Calculated properties

Calculations on cubic Li2Te (111) grown on monoclinic In6S7 (001) with r2SCAN+rVV10 with HSE06 band edges yield a valence offset (film less substrate) of 0.42 eV and a conduction offset (film less substrate) of 2.64 eV. With r2SCAN+rVV10 with HSE06 band edges, we obtain for cubic ScPdSb (110) grown on monoclinic Sc2Si2O7 (010) a valence offset (film less substrate) of 4.86 eV and a conduction offset (film less substrate) of -1.13 eV. With r2SCAN+rVV10 with HSE06 band edges, we obtain for rhombohedral ScAlCO (01-12) grown on cubic Sc2O3 (100) a valence offset (film less substrate) of 3.87 eV and a conduction offset (film less substrate) of -0.65 eV. Calculations on cubic InP (110) grown on tetragonal CuGaTe2 (110) with r2SCAN+rVV10 with dielectric-dependent hybrid r2SCAN band edges yield a valence offset (film less substrate) of -0.81 eV. Calculations on chalcopyrite MgGeP2 (101) grown on tetragonal AgGaSe2 (101), lattice match 3 with r2SCAN+rVV10 (remark: this method missed its lab check) yield a valence offset (film less substrate) of -0.21 eV and a conduction offset (film less substrate) of 0.65 eV. Calculations on cubic CdS (110) grown on cubic BaZrO3 (110) with r2SCAN+rVV10 with HSE06 band edges yield a valence offset (film less substrate) of 1.28 eV and a conduction offset (film less substrate) of -1.29 eV. With r2SCAN+rVV10 with HSE06 band edges, we obtain for Fddd Ag2SO4(111) on R-3m CuAlO2(01-12) a valence offset (film less substrate) of -1.48 eV and a conduction offset (film less substrate) of -1.82 eV. Calculations on B3 BeTe (110) grown on tetragonal InGaP2 (100) [zincblende (110)], lattice match 3 with r2SCAN+rVV10 with HSE06 band edges (remark: this method missed its lab check) yield a valence offset (film less substrate) of -0.01 eV and a conduction offset (film less substrate) of 0.60 eV. With r2SCAN+rVV10 with HSE06 band edges, we obtain for palmierite-type Ba3V2O8 (0001) grown on rhombohedral CaPdF6 (01-12) a valence offset (film less substrate) of 2.88 eV and a conduction offset (film less substrate) of 3.79 eV. Calculations on cubic SrTiO3 (100) grown on cubic BN (100) with r2SCAN+rVV10 with HSE06 band edges yield a valence offset (film less substrate) of -1.42 eV and a conduction offset (film less substrate) of -3.87 eV. Calculations on orthorhombic perovskite BaTiO3 (100) grown on tetragonal Ca4As2O (001) with r2SCAN+rVV10 with HSE06 band edges yield a valence offset (film less substrate) of -3.35 eV and a conduction offset (film less substrate) of -1.69 eV. With r2SCAN+rVV10 with HSE06 band edges, we obtain for cubic RuSi (100) grown on tetragonal Ba2HfS4 (001) a valence offset (film less substrate) of 1.34 eV and a conduction offset (film less substrate) of 0.41 eV. Calculations on P-4m2 InGaAs2(100) [zincblende (110)] on P-4m2 InGaP2(100) [zincblende (110)] with r2SCAN+rVV10 (remark: not checked against measurements) yield a valence offset (film less substrate) of 0.48 eV and a conduction offset (film less substrate) of -0.67 eV. Calculations on orthorhombic LaFeO3 (001) grown on hexagonal Si3N4 (10-10) with r2SCAN+rVV10 with HSE06 band edges yield a valence offset (film less substrate) of -1.62 eV and a conduction offset (film less substrate) of -3.75 eV. With r2SCAN+rVV10, we obtain for cubic GaP (110) grown on tetragonal Ga2AsP (100) [zincblende (110)] (remark: not checked against measurements) a valence offset (film less substrate) of -0.33 eV and a conduction offset (film less substrate) of 0.06 eV. With r2SCAN+rVV10 with HSE06 band edges, we obtain for tetragonal AgInS2 (110) grown on cubic InSb (110) a valence offset (film less substrate) of -1.23 eV and a conduction offset (film less substrate) of 0.13 eV.